formula, symmetry, system, method, remark, result
Ag₄Zn₂Si₂Se₃S₅, P1, under uniaxial strain of +3% in the [100] direction, PBEsol, doubtful, "orientationally averaged electronic relative permittivity εr,∞ 7.380; orientationally averaged refractive index in the long-wavelength limit 2.717"
MgInGaTe2S2, P1, -, r2SCAN, -, ρ_calc 4.348 g cm⁻³; average nearest-neighbor distance 2.448 Å; a-axis lattice constant 5.730 Å; lattice constant b 5.985 Å; unit-cell parameter c 7.044 Å; average distance from the Mg site to its 4 nearest neighbors 2.640 Å
Mn2CoZn, P4mm, "+1.5% biaxial strain in the (100) plane, other dimensions held", PBEsol, -, mean density of states in a window of roughly ±0.2 eV centred on EF 1.015 states/eV per atom; mean magnitude of the group velocity on the Fermi surface 1.548 10⁵ m/s; spin polarisation in the vicinity of the Fermi level 17.61 %; highest spin moment of any atom 2.620 μ_B; E_strained − E_unstrained 89.42 meV per atom; mean in-plane normal stress in the tension-positive convention 2.220 GPa
MgZn₃Te₄, P-43m, "biaxial ε∥ = +1.5%, (110) plane", r2SCAN, -, "lowest zone-centre optic mode frequency (negative when imaginary) 57.08 cm-1; orientationally averaged electronic relative permittivity εr,∞ 7.061; orientationally averaged refractive index in the long-wavelength limit 2.657"
stannite Cu₂HgGeS₄, I-42m, under uniaxial strain of -0.75% in the [110] direction, MACE-MPA-0 (machine-learned potential), -, E_strained − E_unstrained 0.260 meV per atom; uniaxial stress (tension positive) -0.534 GPa
TiNb2RuN4, P-3m1, on the lattice of TiMo2RuN4, HSE06, -, calculated VBM–CBM gap 0.00 eV
In5GaS8, I-4, -1% uniaxial strain along [110], HSE06, -, calculated VBM–CBM gap 0.00 eV
TiGeO₄, Cmmm, "+1.5% strain along [001], no Poisson relaxation", PBEsol+U, -, calculated VBM–CBM gap 1.45 eV
Ge₃Si₄C₇, R3m, -, HSE06, -, lowest zone-centre optic mode frequency (negative when imaginary) 93.29 cm-1
LiTi₂C, Cm, -, HSE06, -, mean density of states in a window of roughly ±0.4 eV centred on EF 0.607 states/eV per atom
Ba4Se3Te, I4/mmm, -0.5% uniaxial strain along [110], PET-MAD-S 1.6+D3(BJ) (machine-learned potential), -, E_strained − E_unstrained 0.117 meV per atom; uniaxial stress (tension positive) -0.229 GPa
Zn₄SSe₃, P-4m2, -, r2SCAN, -, a-axis lattice constant 3.959 Å; unit-cell parameter c 11.18 Å; ρ_calc 5.027 g cm⁻³; average nearest-neighbor distance 2.413 Å
CaAl₂C₂, P-3m1, -, MACE-MPA-0 (machine-learned potential), -, formation energy -0.27 eV atom⁻¹
Na₃LuBrCl₅, P1, -, HSE06, -, calculated lowest direct band-gap energy E_dir 6.184 eV; directionally averaged hole effective mass (harmonic mean) 2.455 m0; Voigt–Reuss–Hill shear modulus 9.80 GPa; Young's modulus E in the Hill approximation 25.37 GPa; Poisson's ratio from the Hill-averaged bulk and shear moduli 0.294; polycrystalline P-wave velocity 3.327 km/s
Sr2MgSb2, Cmc21, -, PBEsol, doubtful, "orientationally averaged electronic relative permittivity εr,∞ 10.05; isotropic average of the lattice thermal conductivity tensor at 300 K 1.747 W/m-K; directionally averaged lattice thermal conductivity at 300 K without isotope scattering 1.755 W/m-K; orientationally averaged refractive index in the long-wavelength limit 3.171"
MgPtPdAl, F-43m, -, HSE06, -, lowest zone-centre optic mode frequency (negative when imaginary) 108.5 cm-1